DFT results

* CrB-type NbB (space group Cmcm): DFT (r2SCAN) (remark: not checked against measurements) Nb s-state weight in the summed PDOS at EF 1 %, Nb p-orbital share of the PDOS at EF 1 %, Nb-d fraction of the projected DOS at the Fermi energy 88 %, B s-state weight in the summed PDOS at EF 1 %, B p-orbital share of the PDOS at EF 9 %
* hexagonal WC: DFT (r2SCAN) (remark: not checked against measurements) W s-state weight in the summed PDOS at EF 2 %, W p-orbital share of the PDOS at EF 4 %, W-d fraction of the projected DOS at the Fermi energy 68 %, C s-state weight in the summed PDOS at EF 1 %, C p-orbital share of the PDOS at EF 26 %
* In2RuLi (space group Fm-3m, #225): DFT (r2SCAN) (remark: not checked against measurements) In p-orbital share of the PDOS at EF 32 %, In-d fraction of the projected DOS at the Fermi energy 1 %
* MgCu4In (space group F-43m): DFT (r2SCAN) (remark: not checked against measurements) Mg s-state weight in the summed PDOS at EF 3 %, Mg p-orbital share of the PDOS at EF 3 %, Cu s-state weight in the summed PDOS at EF 12 %, Cu p-orbital share of the PDOS at EF 16 %, Cu-d fraction of the projected DOS at the Fermi energy 24 %, In s-state weight in the summed PDOS at EF 2 %
* B2 GaRu (space group Pm-3m, #221): DFT (r2SCAN) (remark: not checked against measurements) Ru s-state weight in the summed PDOS at EF 1 %, Ru p-orbital share of the PDOS at EF 1 %, Ru-d fraction of the projected DOS at the Fermi energy 89 %, Ga s-state weight in the summed PDOS at EF 1 %, Ga p-orbital share of the PDOS at EF 7 %, Ga-d fraction of the projected DOS at the Fermi energy 1 %
* Sc2RuIn (space group P4/mmm): DFT (r2SCAN) (remark: not checked against measurements) Sc s-state weight in the summed PDOS at EF 3 %, Sc p-orbital share of the PDOS at EF 2 %, Sc-d fraction of the projected DOS at the Fermi energy 49 %, Ru s-state weight in the summed PDOS at EF 1 %, Ru p-orbital share of the PDOS at EF 3 %, Ru-d fraction of the projected DOS at the Fermi energy 16 %
* MnP-type IrSi (space group Pnma): DFT (r2SCAN) (remark: not checked against measurements; the lattice has imaginary phonons at 295 K in one or more functionals) Si s-state weight in the summed PDOS at EF 4 %, Si p-orbital share of the PDOS at EF 19 %, Si-d fraction of the projected DOS at the Fermi energy 1 %, Ir s-state weight in the summed PDOS at EF 3 %, Ir p-orbital share of the PDOS at EF 2 %, Ir-d fraction of the projected DOS at the Fermi energy 71 %
* Sc3MgRu2 (space group P4/mmm): DFT (r2SCAN) (remark: not checked against measurements) Sc s-state weight in the summed PDOS at EF 11 %, Sc p-orbital share of the PDOS at EF 7 %, Sc-d fraction of the projected DOS at the Fermi energy 47 %, Mg s-state weight in the summed PDOS at EF 1 %, Mg p-orbital share of the PDOS at EF 9 %, Ru s-state weight in the summed PDOS at EF 4 %
* L12 Ga3Sc (space group Pm-3m, #221): DFT (r2SCAN) (remark: not checked against measurements) Sc s-state weight in the summed PDOS at EF 1 %, Sc-d fraction of the projected DOS at the Fermi energy 33 %, Ga s-state weight in the summed PDOS at EF 22 %, Ga p-orbital share of the PDOS at EF 41 %, Ga-d fraction of the projected DOS at the Fermi energy 2 %
* Co2YSi2 (space group I4/mmm, #139): DFT (r2SCAN) (remark: not checked against measurements) Y s-state weight in the summed PDOS at EF 1 %, Y p-orbital share of the PDOS at EF 1 %, Y-d fraction of the projected DOS at the Fermi energy 20 %, Co s-state weight in the summed PDOS at EF 1 %, Co p-orbital share of the PDOS at EF 3 %, Co-d fraction of the projected DOS at the Fermi energy 55 %
* Ti2AlN (space group P63/mmc): DFT (r2SCAN) (remark: not checked against measurements) Ti s-state weight in the summed PDOS at EF 2 %, Ti p-orbital share of the PDOS at EF 2 %, Ti-d fraction of the projected DOS at the Fermi energy 85 %, Al p-orbital share of the PDOS at EF 8 %, Al-d fraction of the projected DOS at the Fermi energy 1 %, N p-orbital share of the PDOS at EF 2 %
* Ni2ZrSi2 (space group I4/mmm, #139): DFT (r2SCAN) (remark: not checked against measurements) Ni p-orbital share of the PDOS at EF 2 %, Ni-d fraction of the projected DOS at the Fermi energy 47 %